Computed values

compound  system  method  remark  result
CF/β-Si₃N₄(0001) with 6.0 NH₂ and 6.0 NH per nm²  coverage 0.67 per nm², reacted: CH2NF (with NH2 from the surface, on Si)  rev-vdW-DF2//r2SCAN+rVV10  not checked against measurements; other products may be lower  adsorption energy with surface reaction, referenced to the gas-phase molecule (exothermic negative) -2.48 eV
atomic F adsorbed on hydroxylated anatase TiO2(001), with 4.7 terminal OH per nm²  coverage 0.78 per nm²  RPBE-D3//r2SCAN+rVV10  not checked against measurements; the real surface's reconstruction is left out  adsorption energy (negative if bound) -1.74 eV; energy of adsorption from half an isolated F₂ molecule -0.76 eV